{"compound": "cubic ScZrPdPt", "space_group": "F-43m, no. 216", "method": "r2SCAN", "L* value": 76, "a* coordinate in CIELAB color space": 6, "b* value": 34, "CIELAB chroma C*": 35}
{"compound": "orthorhombic EuPd", "space_group": "Cmcm, no. 63", "method": "r2SCAN", "V/N [Å3/atom]": 24.8}
{"compound": "TiRh2Pd", "space_group": "P4/mmm", "method": "r2SCAN", "Ti 3d PDOS at EF (states/eV/Ti atom)": 0.43, "Rh 4d PDOS at EF (states/eV/Rh atom)": 0.85, "Pd 4d PDOS at EF (states/eV/Pd atom)": 0.45}
{"compound": "Rb3Dy2BiTe6", "space_group": "C2/m", "method": "r2SCAN+rVV10", "mh* along b [m0]": 1.3, "hole band mass in a direction inclined at 3° to [100] [m0]": 1.4, "effective hole mass along a direction tilted 3° from the normal to the a–b plane [m0]": 5.2}
{"compound": "tetragonal Ta3Pd7Au2", "space_group": "I4/mmm, no. 139", "method": "r2SCAN", "real part ε1 of the complex permittivity for 633 nm light": 17, "imaginary part of the dielectric constant at a wavelength of 633 nm": 25}
{"compound": "NaCHN4·H2O", "space_group": "Pmma", "method": "r2SCAN+rVV10", "slope of Eg versus pressure [meV/GPa]": -131, "computed volumetric deformation potential of the energy gap [eV]": 3.46, "computed V(∂Eg^dir/∂V) [eV]": 3.43, "bulk modulus [GPa]": 26.4}
{"compound": "monoclinic Tl2UPu2Se6", "space_group": "C2/m, no. 12", "method": "r2SCAN+rVV10", "uranium site moment [μB]": 2.03, "plutonium site moment [μB]": 4.81}
{"compound": "orthorhombic Hf2CoB2", "space_group": "Cmmm, no. 65", "method": "r2SCAN", "avg. Bader vol. (Hf) [Å3]": 12.5, "avg. Bader vol. (Co) [Å3]": 16.3, "avg. Bader vol. (B) [Å3]": 10.4}
{"compound": "triclinic KTlRuO4", "space_group": "P-1, no. 2", "method": "r2SCAN+rVV10 shifted to the HSE06 gap", "computed absorption onset relative to the band gap [eV]": 0.10, "direct optical absorption onset E_onset at 10 μm⁻¹ [eV]": 2.36, "optical absorption coefficient for vertical transitions at a wavelength of 589 nm [per μm]": 0.00, "ideal solar cell efficiency η (thickness L = 0.5 μm, direct absorption) [%]": 15.3}
{"compound": "Pd3CuAl4", "space_group": "P4/mmm", "method": "r2SCAN", "interband ε2 at 0.5 eV": 55, "interband ε2 at 0.75 eV": 26, "interband ε2 at 1 eV": 12, "interband ε2 at 1.25 eV": 9.5, "interband ε2 at 1.5 eV": 8.0, "interband ε2 at 2 eV": 6.5}
{"compound": "orthorhombic Mg2PdZn", "space_group": "Cmcm, no. 63", "method": "r2SCAN", "elastic constant C44 [GPa]": 29.4, "elastic constant C55 [GPa]": 27.1, "elastic constant C66 [GPa]": 36.8}
{"compound": "orthorhombic CaHoCuS3", "space_group": "Cmcm, no. 63", "method": "r2SCAN shifted to the HSE06 gap", "remark": "4f levels left out", "computed absorption onset relative to the band gap [eV]": 0.72, "direct optical absorption onset E_onset at 10 μm⁻¹ [eV]": 3.99, "optical absorption coefficient for vertical transitions at a wavelength of 589 nm [per μm]": 0.00, "ideal solar cell efficiency η (thickness L = 0.5 μm, direct absorption) [%]": 6.1}
{"compound": "CeGdH2Cl4", "space_group": "P-6m2", "method": "r2SCAN+rVV10", "total magnetic moment per atom [Bohr magnetons per atom]": 0.00}
{"compound": "orthorhombic NaAlB14", "space_group": "Imma, no. 74", "method": "r2SCAN shifted to the HSE06 gap", "refractive index extrapolated to infinite wavelength": 2.81, "optical permittivity ε_opt": 7.92, "refractive index at a wavelength of 589 nm": 2.96, "long-wavelength birefringence": 0.044, "birefringence (λ = 589 nm)": 0.063, "direct optical absorption onset E_onset at 1 μm⁻¹ [eV]": 3.14}
{"compound": "monoclinic AgSc2PuO8", "space_group": "C2/m, no. 12", "method": "r2SCAN", "closest Pu–O contact distance [Å]": 1.84, "closest Ag–O contact distance [Å]": 1.99, "closest Sc–O contact distance [Å]": 2.04}
{"compound": "hexagonal YSc2B6", "space_group": "P6/mmm, no. 191", "method": "r2SCAN", "elastic constant C11 [GPa]": 450, "elastic constant C12 [GPa]": 47.0, "elastic constant C13 [GPa]": 72.8, "elastic constant C33 [GPa]": 374, "elastic constant C44 [GPa]": 175}
{"compound": "monoclinic La2PdCu", "space_group": "P21/m, no. 11", "method": "r2SCAN", "mean net atomic charge of La from Bader analysis [e]": 1.28, "mean net atomic charge of Pd from Bader analysis [e]": -1.51, "mean net atomic charge of Cu from Bader analysis [e]": -1.05}
{"compound": "orthorhombic Ba2Zn2Sn3", "space_group": "Cmcm, no. 63", "method": "r2SCAN", "ρ [g/cc]": 6.15}
{"compound": "Cs2CrCl4", "space_group": "I4/mmm", "method": "r2SCAN+U+rVV10", "electronic DOS at the Fermi energy [per eV per atom]": 0.098}
{"compound": "triclinic Bi2V3(PO4)6", "space_group": "P1, no. 1", "method": "r2SCAN+U", "abs(m_spin) on V (SOC) [μB]": 0.80, "total spin mag. moment incl. SO coupling [μB per formula unit]": 3.00}
{"compound": "orthorhombic La4NiRu2", "space_group": "Fdd2, no. 43", "method": "r2SCAN", "electron occupation of the 4d subshell per ruthenium atom": 7.4, "occupied Ru 4d band centre relative to EF [eV]": -1.81}
{"compound": "orthorhombic La3SnO", "space_group": "Imm2, no. 44", "method": "r2SCAN+rVV10", "total spin mag. moment incl. SO coupling [μB per formula unit]": 0.29}
{"compound": "orthorhombic SrIrIn2", "space_group": "Cmcm, no. 63", "method": "r2SCAN", "reflectivity (450 nm) [%]": 46, "reflectivity (550 nm) [%]": 47, "reflectivity (633 nm) [%]": 55, "reflectivity (650 nm) [%]": 55}
{"compound": "Li4SeO5", "space_group": "C2/c", "method": "r2SCAN", "principal component of the electric field gradient at the selenium site [×10²¹ V/m²]": -2.69, "Se quadrupolar asymmetry parameter ηQ": 0.37}
{"compound": "rhombohedral NdCdPO", "space_group": "R-3m, no. 166", "method": "r2SCAN", "basal-plane hole effective mass [m0]": 0.36, "c-axis hole mass mh,c [m0]": 2.2}
{"compound": "triclinic Rb4HgP2S8", "space_group": "P-1, no. 2", "method": "r2SCAN+rVV10", "computed band gap Eg [eV]": 2.48}
{"compound": "monoclinic CoPtSe4", "space_group": "C2/m, no. 12", "method": "r2SCAN+rVV10", "elastic constant C11 [GPa]": 76.2, "elastic constant C12 [GPa]": 48.9, "elastic constant C13 [GPa]": 48.1, "elastic constant C22 [GPa]": 172, "elastic constant C23 [GPa]": 49.0, "elastic constant C33 [GPa]": 142}
{"compound": "RhIrBr6", "space_group": "C2", "method": "r2SCAN+rVV10", "conduction-band mass along the layers [m0]": 3.4, "electron density-of-states effective mass [m0]": 4.0, "CB effective density of states at 300 K [per cm³]": 2e+20, "spacing of the two lowest CBs [eV]": 0.13, "mh* [m0]": 1.9, "effective hole mass in the layer plane [m0]": 1.6}
{"compound": "LiCoPtS4", "space_group": "Imma", "method": "r2SCAN", "mean net atomic charge of Li from Bader analysis [e]": 0.88, "mean net atomic charge of Co from Bader analysis [e]": 0.84, "mean net atomic charge of Pt from Bader analysis [e]": 0.54, "mean net atomic charge of S from Bader analysis [e]": -0.56}
{"compound": "La2CrPdAs2O2", "space_group": "P-4m2", "method": "r2SCAN", "closest La–O contact distance [Å]": 2.38, "closest Cr–As contact distance [Å]": 2.51, "closest Pd–As contact distance [Å]": 2.51}
{"compound": "GdScS2I2", "space_group": "Pmm2", "method": "r2SCAN+rVV10", "hole effective mass along [100] [m0]": 0.35, "c-axis hole mass mh,c [m0]": 1.2, "mh* along b [m0]": 1.5}
{"compound": "orthorhombic LiCmTi2O6", "space_group": "Pmc21, no. 26", "method": "r2SCAN", "electron density-of-states effective mass [m0]": 6.2, "CB effective density of states at 300 K [per cm³]": 3.9e+20, "energy separation to the next conduction band of the same spin [eV]": 0.02, "mh* [m0]": 7.6, "hole density-of-states effective mass [m0]": 10, "valence-band effective DOS at 300 K [per cm³]": 8.4e+20}